Computed values

| Crystal | Symmetry | Theory | Result |
|---|---|---|---|
| Pd3RhTe2 | Ibam | r²SCAN | DOS(EF) (with SOC) 0.74 per eV per atom |
| Ca2PtAl3 | R-3m | r²SCAN | DOS(EF) (with SOC) 0.43 per eV per atom; cohesive energy with SOC 4.02 eV/atom |